We ran DFT-r2SCAN on HfZr2In (space group P4/mmm) and found that its mean net atomic charge of Hf from Bader analysis is 0.11 e, its mean net atomic charge of Zr from Bader analysis is 0.40 e and its mean net atomic charge of In from Bader analysis is -0.91 e.
When Zr2Co2Zn (space group Immm) is calculated with DFT-r2SCAN, the mean net atomic charge of Zr from Bader analysis is 1.38 e, the mean net atomic charge of Co from Bader analysis is -1.18 e and the mean net atomic charge of Zn from Bader analysis is -0.42 e.
When BaCu2P4 (space group Fddd) is calculated with DFT-r2SCAN, the mean net atomic charge of Ba from Bader analysis is 1.39 e, the mean net atomic charge of Cu from Bader analysis is 0.23 e and the mean net atomic charge of P from Bader analysis is -0.46 e.
When V2Ni6Ru (space group C2/m) is calculated with DFT-r2SCAN, the mean net atomic charge of V from Bader analysis is 1.15 e, the mean net atomic charge of Ni from Bader analysis is -0.29 e and the mean net atomic charge of Ru from Bader analysis is -0.55 e.
When LaYPd5Si2 (space group P4/mmm) is calculated with DFT-r2SCAN, the mean net atomic charge of La from Bader analysis is 1.48 e, the mean net atomic charge of Y from Bader analysis is 1.84 e, the mean net atomic charge of Pd from Bader analysis is -0.72 e and the mean net atomic charge of Si from Bader analysis is 0.13 e.
When CaAg (space group Pnma) is calculated with DFT-r2SCAN, the mean net atomic charge of Ca from Bader analysis is 1.35 e and the mean net atomic charge of Ag from Bader analysis is -1.35 e.
We ran DFT-r2SCAN on Y6GaS5 (space group C2/m) and found that its mean net atomic charge of Y from Bader analysis is 1.74 e, its mean net atomic charge of Ga from Bader analysis is -2.18 e and its mean net atomic charge of S from Bader analysis is -1.65 e.
When BaPdAuGaSn (space group P4/nmm) is calculated with DFT-r2SCAN, the mean net atomic charge of Ba from Bader analysis is 1.31 e, the mean net atomic charge of Pd from Bader analysis is -0.72 e, the mean net atomic charge of Au from Bader analysis is -1.13 e, the mean net atomic charge of Ga from Bader analysis is 0.32 e and the mean net atomic charge of Sn from Bader analysis is 0.22 e.
When WMnB (space group Pnma) is calculated with DFT-r2SCAN, the mean net atomic charge of W from Bader analysis is 0.76 e, the mean net atomic charge of Mn from Bader analysis is 0.35 e and the mean net atomic charge of B from Bader analysis is -1.11 e.
When HgMn5Cl12 (space group C2/m) is calculated with r2SCAN+U+rVV10, the mean net atomic charge of Hg from Bader analysis is 0.94 e, the mean net atomic charge of Mn from Bader analysis is 1.45 e and the mean net atomic charge of Cl from Bader analysis is -0.68 e.
We ran DFT-r2SCAN on WCrAl2 (space group P4mm) and found that its mean net atomic charge of W from Bader analysis is -1.48 e, its mean net atomic charge of Cr from Bader analysis is -0.19 e and its mean net atomic charge of Al from Bader analysis is 0.84 e.
When Tl5AtBr8 (space group I-4) is calculated with r2SCAN+rVV10, the mean net atomic charge of Tl from Bader analysis is 0.67 e, the mean net atomic charge of At from Bader analysis is 1.05 e and the mean net atomic charge of Br from Bader analysis is -0.55 e.
When calcium metatantalate (space group Fm-3m) is calculated with DFT-r2SCAN, the mean net atomic charge of Ca from Bader analysis is 1.67 e, the mean net atomic charge of Ta from Bader analysis is 3.07 e and the mean net atomic charge of O from Bader analysis is -1.30 e.
When BaV13O18 (space group P1) is calculated with r2SCAN+U, the mean net atomic charge of Ba from Bader analysis is 1.66 e, the mean net atomic charge of V from Bader analysis is 1.76 e and the mean net atomic charge of O from Bader analysis is -1.36 e.
When Sr3CuAg3 (space group C2/m) is calculated with DFT-r2SCAN, the mean net atomic charge of Sr from Bader analysis is 1.32 e, the mean net atomic charge of Cu from Bader analysis is -0.62 e and the mean net atomic charge of Ag from Bader analysis is -1.11 e.
When Ti4Nb3 (space group I4/mmm) is calculated with DFT-r2SCAN, the mean net atomic charge of Ti from Bader analysis is 0.55 e and the mean net atomic charge of Nb from Bader analysis is -0.73 e.